double perovskite Cs2NaScBr6: calculated and measured properties

Lattice constant a. Calculations give 10.99 Å with GGA-PBEsol. In the lab it is 11.07 Å (elpasolite (cubic K2NaAlF6 type), powder X-ray diffraction).